| compound | symmetry | system | functional | remark | result |
|---|---|---|---|---|---|
| cobalt | P63/mmc, #194 | under (0001)[2-1-10] shear, all other stress components relaxed | PBEsol | - | effective elastic constant of the slowest sound wave at shear strain γ = 10.5% 4.8 GPa |
| ZrN | Fm-3m | in shear on (111) along [-1-12], other stresses relaxed | r2SCAN | past the first instability in r2SCAN | effective elastic constant of the slowest sound wave at shear strain γ = 21% 26.7 GPa |
| gallium antimonide | F-43m, #216 | (100) biaxial tension, equal in-plane strains, zero out-of-plane normal stress | r2SCAN | - | ρv² of the softest acoustic branch as q → 0 (ε_biaxial = 14%) 4.8 GPa |
| Pd2Al3 | P-3m1, #164 | D5₁₃ lattice, pulled along [2-1-10], other five stress components held at zero | r2SCAN | - | minimum eigenvalue of the acoustic tensor at 10% tensile strain 28.0 GPa; minimum eigenvalue of the acoustic tensor at 12.5% tensile strain 23.2 GPa |
| trimolybdenum silicide | Pm-3n, #223 | Cr3Si-type, (001)[010] shear, other stress components relaxed | r2SCAN | past the first instability in r2SCAN | effective elastic constant of the slowest sound wave at shear strain γ = 31.5% 19.1 GPa |
| titanium aluminide | P4/mmm, #123 | L1₀, uniaxial compressive stress along [001], all other stress components zero | r2SCAN | - | lowest elastic wave modulus when strained 8% in compression 31.5 GPa; lowest elastic wave modulus when strained 10% in compression 25.7 GPa |
| ruthenium dioxide | P42/mnm, #136 | rutile-type, tension parallel to [110] (other stress components fully relaxed) | r2SCAN | run without spin, though a magnetic state lies lower at the highest stress; past the first instability in r2SCAN | minimum eigenvalue of the acoustic tensor at 5% tensile strain 33.6 GPa; minimum eigenvalue of the acoustic tensor at 6.2% tensile strain 34.6 GPa; minimum eigenvalue of the acoustic tensor at 8.8% tensile strain 22.3 GPa |